Crystal, System, Functional, Remark, Net spin moment (charge state +2) [μB]
interfacial O-vacancy–NH complex at the monoclinic HfO2(001)/amorphous SiO2 interface, "0.2 Å from interface 1, on the monoclinic HfO2 side", HSE06, one site in one model, 0.00